{"compound": "rhombohedral Pt4AlSi", "space_group": "R-3m, rhombohedral", "method": "r2SCAN meta-GGA", "magnetization M [μB/atom]": 0.00}
{"compound": "AuBrF", "space_group": "Ibam", "method": "r²SCAN+rVV10", "energy relative to competing phases [meV atom⁻¹]": 38}
{"compound": "tetragonal Sr2MnTeO6", "space_group": "I4/m, tetragonal", "method": "r²SCAN+U", "heat of formation [eV/atom]": -2.42}
{"compound": "orthorhombic LiMgFeO3", "space_group": "Imm2, orthorhombic", "method": "r²SCAN+U", "volumetric mass density [g/cm3]": 4.14, "energy relative to competing phases [meV atom⁻¹]": 8}
{"compound": "hexagonal K2BaP6", "space_group": "P6/mcc, hexagonal", "method": "DFT (PBEsol)", "average volume per atom [A^3/atom]": 26.9}
{"compound": "monoclinic CsBa2I5", "space_group": "P21/c, monoclinic", "method": "r²SCAN+rVV10", "heat of formation [eV/atom]": -2.04}
{"compound": "triclinic CaV5O11", "space_group": "P-1, triclinic", "method": "r2SCAN meta-GGA", "magnetization M [μB/atom]": 0.00}
{"compound": "triclinic (SCl2)(POCl3)", "space_group": "P-1, triclinic", "method": "r²SCAN+D4", "computed direct gap Eg^dir [eV]": 2.24}
{"compound": "monoclinic Cu11O6", "space_group": "C2/m, monoclinic", "method": "r2SCAN meta-GGA", "remark": "the magnetic order is undecided", "magnetization M [μB/atom]": 0.00}
{"compound": "tetragonal Mn2Rh4AlSb", "space_group": "P4/mmm, tetragonal", "method": "r2SCAN meta-GGA", "heat of formation [eV/atom]": -0.69}
{"compound": "YB3C", "space_group": "Cmmm", "method": "r2SCAN meta-GGA", "bulk modulus B [GPa]": 161}
{"compound": "Li2ZnSiS4", "space_group": "Pc", "system": "gap: HSE06, wavelength: 1030, thickness: 500", "method": "r²SCAN+rVV10 with independent particles and HSE06's gap, where absorption reaches 1 per μm", "absorption onset (α = 1 μm⁻¹) [eV]": 5.04}
{"compound": "monoclinic K17Pb2", "space_group": "C2/m, monoclinic", "method": "r2SCAN meta-GGA", "largest site-resolved magnetic moment [μ_B]": 0.14, "magnetization [T]": 0.00, "magnitude of the spin polarisation P at the Fermi energy [%]": 7}
{"compound": "cubic Ti3AlH", "space_group": "Pm-3m, cubic", "method": "r2SCAN meta-GGA", "computed electronic band gap [eV]": 0.00}
{"compound": "Ba5PbP2", "space_group": "C2/c", "method": "HSE06 hybrid DFT", "computed electronic band gap [eV]": 0.55}
{"compound": "hexagonal K2TiF6 (potassium fluorotitanate)", "space_group": "P63mc, hexagonal", "method": "HSE06 hybrid DFT", "heat of formation [eV/atom]": -3.40}